Simulation summary

Q: What does r2SCAN give for YCu2Zn2 (space group P4/nmm)?
A: The PDOS(EF) of yttrium 4d orbitals per eV per atom of Y is 1.01, the PDOS(EF) of copper 3d orbitals per eV per atom of Cu is 0.093 and the PDOS(EF) of zinc 3d orbitals per eV per atom of Zn is 0.010.

Task: estimate the r2SCAN result for La4Pd10In21 (space group C2/m, No. 12).
Answer: elastic shear modulus 39.5 GPa, modulus of elasticity 103 GPa, Poisson's ratio (μ) 0.30, mass density 8.79 g/cm3, bulk modulus under hydrostatic loading 87.0 GPa and universal anisotropy 0.27